DFT results

CCo2 (space group Pnnm, No. 58) by r2SCAN (remark: doubtful: it includes the strain energy of another functional's geometry) -> ΔEf 0.2 eV per atom; vs measured: formation enthalpy = 16.8 kJ/mol, or 0.058 eV/atom (298 K)
Co4Ir2MoW (space group Cm, No. 8), superlattice with 2/2 periodicity by r2SCAN -> D_calc 14.70 g/cc, average nearest-neighbour interatomic distance 2.568 Å, lattice parameter a 9.094 Å, cell length b 5.299 Å, unit cell dimension c 8.439 Å, conventional-cell β 90.00 degrees